- F-terminated amorphous HfO₂ (6.7 F nm⁻²), reaction [C4H9S]* + MoO2Cl2 → Cl* + [C4H9S]MoO2Cl at a full inhibitor layer of butanethiol (bound by BuSH + F* → C4H9S* + HF; 4.2 per nm²), less one molecule per cell,, 1.19 nm² cell, gas at 10 Pa: transition-state theory on HSE06-D3(BJ)//r2SCAN+rVV10 (remark: not checked against measurements; from a constrained structure, not a true saddle; one patch of a glass that a learned potential made; other bonds change too; the slab has a lower form; the true top may be higher; with estimated vibrations) log10 of the rate constant of the reverse reaction in s⁻¹ at 400 °C 8.8
- bare (100) face of TiN, reaction C4H7O* + H2O → butanal + OH* at a full inhibitor layer of butanal (bound by butanal → C4H7O* + ½ H2; 5.6 per nm²), 1.78 nm² cell, gas at 10 Pa: transition-state theory on rev-vdW-DF2//r2SCAN+rVV10 (remark: r2SCAN+rVV10 missed its lab check on layers' densities and losses; other bonds change too) log10 of the rate constant of the reverse reaction in s⁻¹ at 250 °C 7.3, Ea for desorption of the gaseous product (Arrhenius, 250 °C) 0.94 eV, 250 °C desorption rate constant of the gaseous product, as log10(k/s⁻¹) 11.0
- clean W(110), reaction MoCl5 → MoCl4* + Cl* at a full inhibitor layer of (3-aminopropyl)triethoxysilane (bound by APTES → SiC7H18NO2* + C2H5O*; 1.3 per nm²), 1.48 nm² cell, gas at 10 Pa: transition-state theory on rev-vdW-DF2//r2SCAN+rVV10 (remark: not checked against measurements; from a constrained structure, not a true saddle; other bonds change too; the reference layer relaxed to a lower form; with estimated vibrations) log10 of the rate constant of the reverse reaction in s⁻¹ at 400 °C 10.5
- amorphous InGaZnO₄ surface bearing 6.9 OH groups per nm², reaction O-H* + Ru(EtCp)2 → O-Ru(EtCp)* + EtCpH (Ru(EtCp)2 = bis(ethylcyclopentadienyl)ruthenium) at a full inhibitor layer of aniline (bound by aniline + OH* → C6H6N* + H2O; 4.3 per nm²), less one molecule per cell,, 1.16 nm² cell, gas at 10 Pa: transition-state theory on optB88-vdW//r2SCAN+rVV10 (remark: not checked against measurements; a spectator ligand has slipped on or left its metal; an upper limit; from a constrained structure, not a true saddle; one patch of a glass that a learned potential made; the slab has a lower form; with estimated vibrations) log10 of the rate constant of the reverse reaction in s⁻¹ at 250 °C 12.0, lg of the reactive collision probability at the surface at 250 °C -26.2
- clean Rh(111), reaction C5H14NSi* → CH2* + C4H12NSi* at a full inhibitor layer of (dimethylamino)trimethylsilane (bound by SiMe3(NMe2) → SiC5H14N* + ½ H2; 2.0 per nm²), 0.99 nm² cell: transition-state theory on rev-vdW-DF2//r2SCAN+rVV10 (remark: r2SCAN+rVV10 missed its lab check on layers' densities and losses; its electronic state is in doubt; r2SCAN+rVV10's magnetism here may be an artefact; the products may lie far above their lowest places; with estimated vibrations) log10 of the rate constant of the reverse reaction in s⁻¹ at 250 °C 7.2
- bare Mo(110), reaction CH3O3S* → CH3O2S* + O* at a full inhibitor layer of methanesulfonic acid (bound by MeSO3H → CH3SO3* + ½ H2; 5.9 per nm²), 1.54 nm² cell: transition-state theory on optB88-vdW//r2SCAN+rVV10 (remark: r2SCAN+rVV10 missed its lab check on layers' densities and losses; the products may lie far above their lowest places; with estimated vibrations) log10 of the rate constant of the reverse reaction in s⁻¹ at 250 °C 4.1
- bare C54-TiSi2(001), reaction C3H9Si* → CH3* + C2H6Si* at a full inhibitor layer of (dimethylamino)trimethylsilane (bound by SiMe3(NMe2) → SiC3H9* + C2H6N*; 1.3 per nm²), 1.57 nm² cell: transition-state theory on rev-vdW-DF2//r2SCAN+rVV10 (remark: r2SCAN+rVV10 missed its lab check on layers' densities and losses; the products may lie far above their lowest places; the slab has a lower form; with estimated vibrations) log10 of the rate constant of the reverse reaction in s⁻¹ at 250 °C 8.8
- clean Cu(111), reaction HfCp2Me2 → Hf(C5H5)2Me* + Me* (HfCp2Me2 = bis(cyclopentadienyl)dimethylhafnium) at a full inhibitor layer of 3-hexyne (bound by hexyne → C6H9* + ½ H2; 2.7 per nm²), 1.48 nm² cell, gas at 10 Pa: transition-state theory on r2SCAN+rVV10 (remark: not checked against measurements; a product has no bond to the surface, and might desorb; from a constrained structure, not a true saddle; the inhibitors move aside, over an unknown barrier; with estimated vibrations) log10 of the rate constant of the reverse reaction in s⁻¹ at 250 °C 9.8
- a-MoO₃ with 4.1 OH/nm² (Mo native oxide model), reaction [C2H5O]* + MoO2Cl2 → Cl* + [C2H5O]MoO2Cl at a full inhibitor layer of ethanol (bound by EtOH + OH* → C2H5O* + H2O; 3.4 per nm²), less one molecule per cell,, 1.46 nm² cell, gas at 10 Pa: transition-state theory on r2SCAN+rVV10 (remark: not checked against measurements; from a constrained structure, not a true saddle; in the adsorbed product the ligand only bridges to the surface; one patch of a glass that a learned potential made; the constraint may raise the top; the products lie above the transition state; with estimated vibrations) log10 of the rate constant of the reverse reaction in s⁻¹ at 400 °C 10.9
- clean Co(0001), reaction [C4H9O3P]H* + MoCl5 → [C4H9O3P]MoCl4* + HCl at a full inhibitor layer of butylphosphonic acid (bound by BuPO3H2 → PC4H10O3* + ½ H2; 5.4 per nm²), less one molecule per cell,, 1.47 nm² cell, gas at 10 Pa: transition-state theory on r2SCAN+rVV10 (remark: not checked against measurements; an upper limit; each molecule is taken to wait as the bound ion; from a constrained structure, not a true saddle; its electronic state is in doubt; the top may be a constrained point on the way into the layer; with estimated vibrations) log10 of the rate constant of the reverse reaction in s⁻¹ at 400 °C 7.0
- bare CoSi2(111), ending in a Si-Co-Si trilayer, reaction [C4H9S]* + MoCl5 → Cl* + [C4H9S]MoCl4 at a full inhibitor layer of butanethiol (bound by BuSH → C4H9S* + H*; 3.6 per nm²), 1.10 nm² cell, gas at 10 Pa: transition-state theory on optB88-vdW//r2SCAN+rVV10 (remark: not checked against measurements; each molecule is taken to wait as the bound ion; other bonds change too; with estimated vibrations) log10 of the rate constant of the reverse reaction in s⁻¹ at 400 °C 4.6, Ea for desorption of the gaseous product (Arrhenius, 400 °C) 1.15 eV, 400 °C desorption rate constant of the gaseous product, as log10(k/s⁻¹) 12.1
- amorphous TiO₂ (4.1 OH/nm²) after O-H* + RuCpEt(CO)2 → O-Ru(C₅H₅)(CO)₂* + C₂H₆, reaction Ru(C5H5)(CO)2* + H2 → RuH(C5H5)(CO)2* + H* (with that H on an atom that held the fragment), 1.46 nm² cell, gas at 10 Pa: transition-state theory on r2SCAN+rVV10 (remark: not checked against measurements; a product has no bond to the surface, and might desorb; one patch of a glass that a learned potential made; other bonds change too) log10 of the rate constant of the reverse reaction in s⁻¹ at 250 °C -3.4